Computed values

GaLa$_{2}$O$_{6}$Ru [P4/mmm, #123], 3 GPa by PET-OMat-S (machine-learned potential) => V/N 12.1 Å^3/atom
Au$_{4}$BaP$_{2}$ [R$\bar{3}$m, #166] by MACE-MPA-0 (machine-learned potential) (remark: without LO-TO splitting) => highest Γ-point phonon frequency 171 cm-1